Al2Ga4PAs5 in R3, neutral missing aluminum atom (site 2 of 2), 48-atom cell
functional: HSE06
computed largest gap near EF: 0.909 eV
computed HOMO-LUMO gap: 0.134 eV
largest local magnetic moment (spin contribution): 0.297 μ_B